| Crystal | Symmetry | Case | Theory | Remark | γ_surf [J/m2] |
|---|---|---|---|---|---|
| NiCs2Br5(100) | I4mm | 7.5 Å film | PBEsol+SOC | doubtful: it includes the strain energy of another functional's geometry | 0.11 |
| ZnAu2Hf(110) | Fm-3m | 9.2 Å film | PET-OMat-S (machine-learned potential) | - | 1.18 |
| Al2Zn2Au5(010) | C2/m | 4.4 Å film | GAM | doubtful: it includes the strain energy of another functional's geometry | 0.67 |
| ordered Mg0.2Zn0.8S0.8Se0.2(100) | Imm2 | 5.8 Å film | MACE-MPA-0 (machine-learned potential) | - | 0.46 |
| GaCa2Si(110) | Amm2 | 8.9 Å film | LDA | doubtful: it includes the strain energy of another functional's geometry | 0.95 |
| Al7Co2Fe2(100) | C2/m | 8.9 Å film | r2SCAN | - | 2.21 |
| AuTa5(100) | Cmmm | 6.9 Å film | HISS | doubtful: it includes the strain energy of another functional's geometry | 2.91 |
| BaKSb(11-20) | P63/mmc | 8.9 Å film | r2SCAN | - | 0.46 |
| Ba3SiCl2(100) | Immm | 11.7 Å film | PET-OMAD-S+D3(BJ) (machine-learned potential) | - | 0.68 |
| Heusler InNi2Zr(110) | - | 8.8 Å film | PBEsol | - | 1.70 |
| Al3B2As5(100) | I-4m2 | 7.4 Å film | PBEsol | - | 0.82 |
| MgIn2Ga2 | P4/mbm | (100) surface, 3.6 Å film | PBEsol | - | 0.73 |
| Zn6Cu2Mn(010) | C2/m | 3.8 Å film | HSE12 | not the ground state; doubtful: it includes the strain energy of another functional's geometry | 1.04 |
| Ga3La(001) | C2/m | 20.8 Å film | r2SCAN+D4 | - | 1.16 |
| Y2MgTe4(001) | C2/m | 13.1 Å film | MACE-MPA-0 (machine-learned potential) | - | 0.95 |
| LiKO(110) | Cmce | 12.8 Å film | HISS | doubtful: it includes the strain energy of another functional's geometry | 0.49 |
| Ag9Cu | P4/m | (110) surface, 9.0 Å film | PET-MAD-S 1.6 (machine-learned potential) | - | 1.18 |
| Mn3Ta2Si(10-10) | P63/mmc | 4.2 Å film | PET-OMat-S (machine-learned potential) | - | 2.94 |
| NiMoP(010) | Pnma | 10.9 Å film | HSE06 | doubtful: it includes the strain energy of another functional's geometry | 2.11 |
| PdNi4Cu4 | I4/mmm | (110) surface, 10.7 Å film | LDA | doubtful: it includes the strain energy of another functional's geometry | 2.67 |
| In4PAs3 | R-3m | (11-20) surface, 7.9 Å film | LDA | doubtful: it includes the strain energy of another functional's geometry | 0.69 |
| AlGa2PAs2(010) | Imm2 | 5.9 Å film | PBEsol | - | 0.74 |
| Bi2RhCa(100) | P4/nmm | 9.0 Å film | MACE-MPA-0 (machine-learned potential) | - | 0.43 |
| Fe3Ge2(10-11) | R-3m | 12.5 Å film | r2SCAN | doubtful | 1.42 |